{"formula": "ScHfPd2Al4", "sg": "Amm2", "xc": "r2SCAN meta-GGA", "states at the Fermi level per eV per atom of its element (Sc 3d)": 0.39, "states at the Fermi level per eV per atom of its element (Hf 5d)": 0.48, "states at the Fermi level per eV per atom of its element (Pd 4d)": 0.079, "states at the Fermi level per eV per atom of its element (Al 3p)": 0.13}
{"formula": "monoclinic LaPd9Zn3", "sg": "#12", "xc": "r2SCAN meta-GGA", "states at the Fermi level [per eV per atom]": 0.35}
{"formula": "monoclinic Ag2Na2NpTe4", "sg": "#12", "xc": "r2SCAN+rVV10", "band centre from the valence band top (filled shells, Te 5s) [eV]": -10.90, "electrons per atom (filled shells, Te 5p)": 4.7, "band centre from the valence band top (filled shells, Te 5p) [eV]": -2.33}
{"formula": "ScRhCuSi2", "sg": "I-4m2", "xc": "r2SCAN meta-GGA", "colour CIELAB (L*)": 76, "colour CIELAB (a*)": 0.00, "colour CIELAB (b*)": 10, "colour CIELAB (C*)": 10}
{"formula": "triclinic Ni3Pd2Pt6", "sg": "#2", "xc": "r2SCAN meta-GGA", "states at the Fermi level [per eV per atom]": 0.88}
{"formula": "W5RuIr6", "sg": "Immm", "xc": "r2SCAN meta-GGA", "states at Fermi level with spin-orbit coupling [per eV per atom]": 0.49, "cohesive energy with spin-orbit coupling [eV/atom]": 7.13}
{"formula": "orthorhombic AgSSc3", "sg": "#62", "xc": "r2SCAN meta-GGA", "width of hyperbolic range [eV]": 0.00, "mean interband ε2 from 800 to 2500 nm": 38}
{"formula": "tetragonal IrPt3Sb4Sr2", "sg": "#115", "case": "121Sb Mössbauer resonance", "xc": "r2SCAN meta-GGA", "mean isomer shift against InSb [mm/s]": 0.83}